First-principles data

Formula, Symmetry, System, Functional, Remark, Result
Si in place of one Mo atom 2.4 Å below the Si-terminated Mo3Si(110) surface, -, -, RPBE on rescaled rev-vdW-DF2 geometries, the same calculation in rev-vdW-DF2 missed its lab check on pure metals, substitution energy of Si for Mo relative to bulk Si and bulk Mo 0.92 eV; segregation energy E_seg with respect to the same type of site at a depth of 4.1 Å (negative if this site is favoured) -0.10 eV
AlEt2Cl adsorbed on bare Cu(111), -, associative (non-dissociative) adsorption at 1.14 nm⁻², vdW-DF2, -, shortest adsorbate–surface Cl–Cu distance 2.65 Å
"AlEt3 adsorbed on TiN(111), with a full layer of O in the places of the next N", -, associative (non-dissociative) adsorption at 1.08 nm⁻², r2SCAN+rVV10, "not checked against measurements; an idealized termination; counts from the monomer, though the vapour can be largely dimers; a bond of the surface opens", adsorption energy (negative if bound) -1.24 eV
"otherwise clean GaN(10-10), strained by +3.0% in its plane", -, "reaction H* + H* → H2(g) (recombinative desorption) at two bonded surface atoms (Ga-H and N-H), 1.40 nm² cell", HSE06-D3(BJ)//r2SCAN+rVV10, not checked against measurements, "reaction energy including product desorption 1.96 eV; ΔE(ads. products), pre-desorption reaction energy 1.80 eV; product desorption energy 0.16 eV"
the reaction MoCp(CO)2(NO)* → MoCp(CO)2* + NO* on Mo(110) precovered with 4.6 H per nm², -, 1.75 nm² cell, harmonic transition-state theory on RPBE//rev-vdW-DF2, "only an estimate, as no saddle converged; may be too fast, as any rise to the separated fragments isn't counted", log10 of the rate constant of the forward reaction in s⁻¹ at 200 °C 6.1; log10 of the rate constant of the forward reaction in s⁻¹ at 300 °C 7.4; log10 of the rate constant of the forward reaction in s⁻¹ at 400 °C 8.2; decadic logarithm of the reactive sticking coefficient at 300 °C in the absence of blocking by the layer 0.0
cyclo[CH(CH3)CH2CH2CH2CH2] adsorbed on Si-terminated ZrSi2(021) (axes c < a < b), -, -, rev-vdW-DF2, -, longest C–C bond in the adsorbed species 1.55 Å
SiH2 adsorbed at the (011) face of PtSi with Si termination (axis convention b < a < c), -, -, rev-vdW-DF2, this method missed its lab check, reaction energy of formation from gaseous SiH4 and gaseous H2 -0.54 eV
SiH2CH3(a) → SiHCH3(a) + H(a) on the Si-terminated (110) face of Mo5Si3, -, -, r2SCAN+rVV10//rev-vdW-DF2, "the same calculation in rev-vdW-DF2 missed its lab check; the barrier may be too low, as DFT didn't follow the whole path", "intrinsic activation energy of the surface step, from the adsorbed reactant 0.60 eV"
"aqueous conversion of C10H16N2O8 (singlet, protonated at amine N ×2 and carboxyl O ×2) to C10H16N2O8 (singlet, closed by a hydrogen bond from an acidic OH to another of its oxygens, protonated at amine N ×2 and carboxyl O ×2)", -, "ligand, in any protonation state: ethylenediaminetetraacetate", ωB97M-V/SMD//B3LYP-D4 with no outer waters, not checked against measurements, "standard Gibbs energy change (ΔG°, 25 °C) 3.5 kJ/mol"
wurtzite AlN containing 2.08 at.% boron relative to total cations, -, "no applied stress, one SQS realization with cell contents Al47BN48", r2SCAN+rVV10, -, static dielectric constant perpendicular to c at fixed strain 7.87; static dielectric constant along c at fixed strain 9.23
wurtzite GaN(0001) thin film sandwiched between MoSi2(110) electrodes under short-circuit conditions, -, "8 cation planes thick, tetragonal MoSi2 strained to fit the film, single domain, at the interface that the polarization points away from", r2SCAN+rVV10, not checked against measurements; the electrode is strained by up to 5.8%; an electrode reconstructed; an interface reacted, surface density of contacts between the film's Ga and the electrode's Mo 5.1 per nm²; minimum distance between Ga in the film and Mo in the electrode 3.09 Å; mean contact distance d(Ga_film–Mo_electrode) 3.23 Å
gaseous SiI3OC(CH3)(CHC(CH3)(O)), -, at 10 Pa with 100 Pa N2 as the bath gas, unimolecular rate theory on r2SCAN-D4//PBE0-D3(BJ), the same calculation in ωB97M-V missed its lab check on main-group rates; faster routes may be missing, "log10 of the upper limit to the total single-step unimolecular decomposition rate in s⁻¹ at 100 °C -1.4; log10 of the upper limit to the total single-step unimolecular decomposition rate in s⁻¹ at 200 °C 2.4; log10 of the upper limit to the total single-step unimolecular decomposition rate in s⁻¹ at 300 °C 4.8; log10 of the upper limit to the total single-step unimolecular decomposition rate in s⁻¹ at 400 °C 6.2; T(k_tot,upper = 0.01 s⁻¹) for one-step unimolecular decomposition 90 °C"
reaction of PO(OH)2-OPO(OH)2 (phosphosilicate glass model cluster) with HF2⁻ in water to break the P–O bond, -, "3 additional explicit H₂O, etchant at 1 mol L⁻¹, associative reaction path", ωB97M-V/SMD//B3LYP-D4, this method missed its lab check, "Gibbs free energy of the reactant complex relative to the separated reactants at 25 °C -47.9 kJ/mol; ΔG at 25 °C from the separated reactants to the first transition state (P–F bond formation with hydrogen transfer) 36.1 kJ/mol; Gibbs energy change from the separated reactants to the first intermediate (adduct) at 25 °C 16.8 kJ/mol; Gibbs free energy of the second intermediate (adduct) relative to the separated reactants at 25 °C -8.9 kJ/mol; TS3 free energy relative to infinitely separated reactants (P–O scission with 3 H transfers, T = 25 °C) 6.6 kJ/mol; relative Gibbs energy of the post-reaction complex (25 °C, separated reactants as zero) -76.6 kJ/mol"
reaction Al(CH3)3* → Al(CH3)2* + CH3* on Al/Ni-terminated NiAl(110) precovered with 1.2 acac per nm², -, "1.64 nm² cell, acac: acetylacetonate", optB88-vdW//rev-vdW-DF2, the same calculation in rev-vdW-DF2 missed its lab check on clean surfaces' barriers, "intrinsic activation energy of the surface step, from the adsorbed reactant 0.23 eV; saddle-point energy with respect to the gaseous reactant -0.86 eV"
In2O3 (Ia-3) with F on 4.17% of the O sites (1.9×10²¹ cm⁻³), -, "periodic array of neutral dopants, at the undoped r2SCAN lattice, no spin-orbit coupling", HSE06 on r2SCAN geometries, not checked against measurements, "VBM energy of the doped crystal relative to the pristine VBM, after alignment at the host cores -0.050 eV; fraction of spectral weight preserved at the valence band edge 96 %; percentage contribution of fluorine to the valence band maximum (VBM) 0.1 %; doping-induced conduction band edge shift (aligned at the host cores) -0.293 eV; spectral weight retained by the conduction band edge 99 %; F share of the CB edge 0.7 %"
D024 ZrPt3, P63/mmc, r2SCAN structure, LAK, -, ⟨v_F⟩ 6.07 ×10⁵ m/s
an extra Ir atom in amorphous Si3N4, -, "charge +1, mean over cells", r²SCAN, not checked against measurements; a learned potential made the glass; the guest binds to a flaw of the glass in some cells; a lower path may be missing, activation barrier for moving 10 Å from the ground-state site 3.97 eV
alpha-Si3N4, "P31c, trigonal", manganese interstitial (Mn_i), r²SCAN, a lower state may be missing, Mn local moment for q = 0 (PAW sphere) 3.05 Bohr magnetons; Mn local moment for q = -4 (PAW sphere) 1.25 Bohr magnetons
"BF3 adsorbed on hydroxylated monoclinic ZrO2(-111), with 4.5 bridging OH per nm²", -, "coverage 0.75 per nm², intact", HSE06-D3//r2SCAN+rVV10, not checked against measurements; a bond of the surface opens, adsorption energy (negative if bound) -2.19 eV
gas-phase dissociative ionization e⁻ + SnMe3(CH2tBu) → SnMe3⁺ + CH2tBu + 2 e⁻, -, -, r2SCAN-D4//ωB97X-D3(BJ), not checked against measurements, thermochemical reaction threshold ΔE(0 K) 8.97 eV
gaseous AuMe, -, name: methylgold, ωB97X-D3(BJ), -, d(Au–C) 2.017 Å
perovskite SrTiO3, -, "(001) film at -2% biaxial strain, space group I4cm", GGA-PBEsol, not checked against measurements, strain energy with respect to the stress-free structure 31.7 meV per formula unit; average in-plane stress σ_avg (> 0 for tension) -5.1 GPa
the intermediate in the aqueous cleavage of the Ge-O bond of GeH2(GeH3)-OH (a cluster model of germanium) by HF, -, "3 further explicit waters, etchant at 1 mol/L, associative path; at this point: adduct", B3LYP-D4/C-PCM, -, distance between the central Ge and the leaving O 2.428 Å; interatomic distance between Ge and F in the new bond 1.902 Å; entering group–reaction centre–leaving group bond angle 174 °
gas-phase ion-pair formation e⁻ + PdCp(allyl) → Pd(allyl)⁺ + Cp⁻ + e⁻, -, -, r2SCAN-D4//ωB97X-D3(BJ), not checked against measurements, thermochemical reaction threshold ΔE(0 K) 7.91 eV
isolated slab with 6 metal-atom layers built from bulk P21/c ZrO2 in the (-111) orientation, -, "bare slab, 2 La_Zr + 1 V_O per 44 Å² cell, La in the topmost cation layer", one-shot HSE06 on r2SCAN+rVV10 orbitals and geometries, not checked against measurements; the k-mesh can miss a band edge, E_vac − E_VBM at the surface closest to the dopants 6.10 eV; ionization energy I of the face farther from the dopants 7.60 eV; electron affinity of the surface near the dopants 1.04 eV; χ (surface far from the dopants) 2.54 eV; calculated E_g (counting any surface states) 5.06 eV
gaseous Hf(OSi(OSiH3)3)(CH3)2Cp, -, -, ωB97X-D3(BJ), -, total dipole moment 1.99 D
gaseous NbO(OMe), -, name: methoxooxoniobium, binary-encounter-Bethe (BEB) theory on Hartree-Fock orbitals with an ωB97M-V threshold, not checked against measurements; Hartree-Fock's electronic state may differ from DFT's, total EI cross section (50 eV) 9.52 Å²; total EI cross section (70 eV) 10.2 Å²; total EI cross section (100 eV) 10.2 Å²; total EI cross section (200 eV) 8.40 Å²; total EI cross section (500 eV) 5.10 Å²; total EI cross section (1000 eV) 3.13 Å²
polar orthorhombic (Pca21) Hf0.5Zr0.5O2 with Ga on 18.8% of the cation sites and compensating vacancies on 4.69% of the O sites, -, "stress-free, one quasi-random Hf13Zr13Ga6O61 cell", LDA, not checked against measurements, cell length a 5.158 Å; unit-cell parameter b 4.969 Å; unit-cell edge c 5.010 Å
rhombohedral (R3m) InGaZnO4 in which 6.25% of the Zn is replaced by Zr ([Zr] = 7.7×10²⁰ cm⁻³), -, "charge-neutral periodic doped supercell, Ga and Zn in different crystal layers, at the pristine r2SCAN lattice parameters", r²SCAN, not checked against measurements, average linear lattice strain if the cell were allowed to relax 0.407 %; relative change in lattice parameter c on relaxing the cell 0.639 %; lattice strain ε_⊥c for an unconstrained cell 0.291 %; solute lattice expansion coefficient (linear strain per solute number density) 5.31 Å^3; calculated band gap change due to dopant-induced lattice strain alone -0.053 eV
α-quartz SiO2, "P3_221, trigonal", "fluorine–hydrogen complex (F_O–H_i), lowest-energy configuration for each charge state", DD-r2SCAN, the pair may not be bound; not checked against measurements, "lowest principal value of the force dipole tensor at defect charge q = -2, Fermi level at the top of the valence band (positive when it dilates the crystal) 1.0 eV; middle principal elastic dipole moment at charge -2, Fermi level at VBM (sign convention: positive expands the crystal) 4.8 eV; highest elastic dipole principal value for the defect with charge -2, Fermi level at the top of the valence band (expansion positive) 5.9 eV"
reaction TaO2(g) + e⁻ → TaO⁺(g) + O(g) + 2e⁻, -, -, CCSD(T)//ωB97X-D3(BJ), not checked against measurements, thermochemical reaction threshold ΔE(0 K) 14.65 eV
"native oxide of molybdenum, modeled as amorphous MoO3 with 4.1 OH per nm²", -, "tris(acetylacetonato)ruthenium adsorbed, 1.46 nm² of surface per supercell", transition-state theory on HSE06-D3(BJ)//r2SCAN+rVV10, not checked against measurements; an electron probably moves on adsorption; one patch of a glass that a learned potential made; the adsorbed molecule is an ion, "Arrhenius activation energy E_a,des for desorption of the intact molecule, T = 250 °C 1.84 eV; decadic logarithm of the molecular desorption rate constant in s⁻¹ at 150 °C -2.1; decadic logarithm of the molecular desorption rate constant in s⁻¹ at 250 °C 2.1; decadic logarithm of the molecular desorption rate constant in s⁻¹ at 350 °C 5.0; decadic logarithm of the molecular desorption rate constant in s⁻¹ at 450 °C 7.0"